Computed values

We ran PET-OMat-S (machine-learned potential) on CuHg2GaSe3S in Cm and found that its G_VRH is 19.93 GPa, its modulus of elasticity (Hill average) is 52.95 GPa, its VRH Poisson's ratio is 0.328, its polycrystalline longitudinal sound velocity is 3.453 km/s, its transverse sound velocity v_t of the polycrystalline aggregate is 1.745 km/s and its elastic Debye temperature θ_D is 197.9 K.

We ran EAM (force field) on Ta7Mo in I4/mmm and found that its G_VRH is 71.86 GPa, its modulus of elasticity (Hill average) is 192.3 GPa, its elastic tensor component C11 is 303.1 GPa, its elastic tensor component C12 is 126.6 GPa, its elastic tensor component C13 is 162.7 GPa and its elastic tensor component C33 is 272.1 GPa.

When Mn3Co4 in I4/mmm is calculated with MACE-MPA-0 (machine-learned potential), the G_VRH is 82.27 GPa, the modulus of elasticity (Hill average) is 208.7 GPa, the elastic tensor component C11 is 208.2 GPa, the elastic tensor component C12 is 116.5 GPa, the elastic tensor component C13 is 126.4 GPa and the elastic tensor component C33 is 196.4 GPa.

When Ir2Ni4In2C in P4/mmm is calculated with MACE-MPA-0 (machine-learned potential), the G_VRH is 57.73 GPa, the modulus of elasticity (Hill average) is 156.0 GPa, the elastic tensor component C11 is 259.2 GPa, the elastic tensor component C12 is 115.1 GPa, the elastic tensor component C13 is 151.7 GPa and the elastic tensor component C33 is 213.8 GPa.

When IrCu15 in P-6m2 is calculated with SevenNet-0 (machine-learned potential), the G_VRH is 43.84 GPa, the modulus of elasticity (Hill average) is 119.7 GPa, the elastic tensor component C11 is 211.0 GPa, the elastic tensor component C12 is 125.3 GPa, the elastic tensor component C13 is 108.5 GPa and the elastic tensor component C33 is 228.8 GPa.

We ran HSE06 on rock-salt HgS in Fm-3m (remark: doubtful) and found that its G_VRH is 17.45 GPa, its modulus of elasticity (Hill average) is 48.74 GPa, its VRH Poisson's ratio is 0.397, its polycrystalline longitudinal sound velocity is 3.324 km/s, its transverse sound velocity v_t of the polycrystalline aggregate is 1.373 km/s and its elastic Debye temperature θ_D is 168.0 K. Experimentally, HgS (cinnabar, P3121) has a longitudinal speed of sound of 2.4 km/s and a transverse speed of sound of 1.27 km/s. Experimentally, HgS (phase not stated) has a Debye temperature of 152 K (calorimetric, extrapolated to 0 K).

When Co2IrNi in P4/mmm is calculated with MACE-MPA-0 (machine-learned potential), the G_VRH is 126.2 GPa, the modulus of elasticity (Hill average) is 320.2 GPa, the elastic tensor component C11 is 351.8 GPa, the elastic tensor component C12 is 168.7 GPa, the elastic tensor component C13 is 169.5 GPa and the elastic tensor component C33 is 352.7 GPa.

We ran PET-MAD-S 1.6 (machine-learned potential) on CaInBr6 in Fm-3m and found that its G_VRH is 6.87 GPa, its modulus of elasticity (Hill average) is 18.64 GPa, its elastic tensor component C11 is 51.28 GPa, its elastic tensor component C12 is 7.08 GPa, its elastic tensor component C44 is 2.27 GPa and its VRH Poisson's ratio is 0.357.

We ran PET-MAD-S 1.6 (machine-learned potential) on TaIrSi in Pnma and found that its G_VRH is 102.0 GPa, its modulus of elasticity (Hill average) is 266.3 GPa, its VRH Poisson's ratio is 0.305, its polycrystalline longitudinal sound velocity is 4.885 km/s, its transverse sound velocity v_t of the polycrystalline aggregate is 2.589 km/s and its elastic Debye temperature θ_D is 352.6 K.

We ran MACE-MPA-0 (machine-learned potential) on Ru4Pd4Ni in I4/mmm and found that its G_VRH is 95.07 GPa, its modulus of elasticity (Hill average) is 245.0 GPa, its elastic tensor component C11 is 321.9 GPa, its elastic tensor component C12 is 93.92 GPa, its elastic tensor component C13 is 152.6 GPa and its elastic tensor component C33 is 301.0 GPa.

We ran PET-OMat-S (machine-learned potential) on IrPd5 in C2/m and found that its G_VRH is 59.49 GPa, its modulus of elasticity (Hill average) is 160.1 GPa, its VRH Poisson's ratio is 0.345, its polycrystalline longitudinal sound velocity is 4.356 km/s, its transverse sound velocity v_t of the polycrystalline aggregate is 2.116 km/s and its elastic Debye temperature θ_D is 286.5 K.

When ordered Ag2HgSiSe0.5S0.5Te3 in P1 is calculated with MACE-MPA-0 (machine-learned potential), the G_VRH is 10.79 GPa, the modulus of elasticity (Hill average) is 29.28 GPa, the VRH Poisson's ratio is 0.357, the polycrystalline longitudinal sound velocity is 2.856 km/s, the transverse sound velocity v_t of the polycrystalline aggregate is 1.347 km/s and the elastic Debye temperature θ_D is 143.9 K.

We ran PET-OMat-S (machine-learned potential) on CoIr2In3 in P-3m1 and found that its G_VRH is 35.81 GPa, its modulus of elasticity (Hill average) is 99.58 GPa, its elastic tensor component C11 is 228.1 GPa, its elastic tensor component C12 is 123.7 GPa, its elastic tensor component C13 is 102.6 GPa and its elastic tensor component C33 is 251.1 GPa.

We ran PBEsol on PtAgCu6 in P4/mmm and found that its G_VRH is 62.29 GPa, its modulus of elasticity (Hill average) is 166.8 GPa, its elastic tensor component C11 is 221.9 GPa, its elastic tensor component C12 is 143.6 GPa, its elastic tensor component C13 is 151.7 GPa and its elastic tensor component C33 is 217.4 GPa.

We ran SevenNet-l3i5 (machine-learned potential) on Co2P in Fm-3m and found that its G_VRH is 68.07 GPa, its modulus of elasticity (Hill average) is 183.0 GPa, its maximum zone-centre phonon frequency ω_max of the modelled cell is 401.5 cm⁻¹, its VRH Poisson's ratio is 0.344, its polycrystalline longitudinal sound velocity is 6.344 km/s and its transverse sound velocity v_t of the polycrystalline aggregate is 3.094 km/s.

We ran MACE-MPA-0 (machine-learned potential) on CoZn2Ge in P63/mmc and found that its G_VRH is 59.82 GPa, its modulus of elasticity (Hill average) is 156.9 GPa, its elastic tensor component C11 is 233.4 GPa, its elastic tensor component C12 is 124.6 GPa, its elastic tensor component C13 is 79.07 GPa and its elastic tensor component C33 is 222.0 GPa.